Calculated properties

[transition-state theory on HSE06-D3(BJ)//r²SCAN+rVV10] methylated amorphous SiO2 (a model of SiOCH), with 2.8 Si-CH3 and 1.4 OH per nm², HfI4 adsorbed, 1.45 nm² cell (remark: not checked against measurements; one patch of a glass that a learned potential made; the slab may have a lower form): Arrhenius activation energy of molecular desorption (250 °C) = 1.17 eV, log10 of the rate constant of molecular desorption in s⁻¹ (150 °C) = 3.9, log10 of the rate constant of molecular desorption in s⁻¹ (250 °C) = 6.6, log10 of the rate constant of molecular desorption in s⁻¹ (350 °C) = 8.4, log10 of the rate constant of molecular desorption in s⁻¹ (450 °C) = 9.7
[transition-state theory on r²SCAN+rVV10] bare Mo(110) slab, bis(ethylbenzene)molybdenum adsorbed on a full inhibitor layer of 3-hexyne (bound by hexyne → C6H9* + ½ H2; 3.3 per nm²), less one molecule per cell,, supercell area of 1.54 nm² (remark: not checked against measurements; a structure isn't fully relaxed; with estimated vibrations): Arrhenius activation energy of molecular desorption (250 °C) = 0.73 eV, log10 of the prefactor of molecular desorption in s⁻¹ (250 °C) = 18.4, log10 of the rate constant of molecular desorption in s⁻¹ (150 °C) = 9.7, log10 of the rate constant of molecular desorption in s⁻¹ (250 °C) = 11.4, log10 of the rate constant of molecular desorption in s⁻¹ (350 °C) = 12.5
[transition-state theory on optB88-vdW//r²SCAN+rVV10] amorphous Al₂O₃ with 7.2 OH/nm², Mo(CO)6 adsorbed on a full inhibitor layer of benzotriazole (bound by benzotriazole + OH* → C6H4N3* + H2O; 3.6 per nm²), less one molecule per cell,, supercell area of 1.11 nm² (remark: not checked against measurements; one patch of a glass that a learned potential made; the slab has a lower form; with estimated vibrations): Arrhenius activation energy of molecular desorption (250 °C) = 0.79 eV, log10 of the rate constant of molecular desorption in s⁻¹ (150 °C) = 7.0, log10 of the rate constant of molecular desorption in s⁻¹ (250 °C) = 8.8, log10 of the rate constant of molecular desorption in s⁻¹ (350 °C) = 10.0
[transition-state theory on ωB97M-V//r²SCAN+rVV10] amorphous HfO₂ with 6.7 OH/nm², (cyclopentadienyl)tris(dimethylamido)hafnium adsorbed on a full inhibitor layer of butyl(dimethylamino)dimethylsilane (bound by SiMe2(nBu)(NMe2) + H* → SiC6H15* + C2H7N; 2.5 per nm²), supercell area of 1.19 nm² (remark: not checked against measurements; one patch of a glass that a learned potential made; with estimated vibrations): Arrhenius activation energy of molecular desorption (250 °C) = 0.77 eV, log10 of the rate constant of molecular desorption in s⁻¹ (150 °C) = 9.9, log10 of the rate constant of molecular desorption in s⁻¹ (250 °C) = 11.7, log10 of the rate constant of molecular desorption in s⁻¹ (350 °C) = 12.9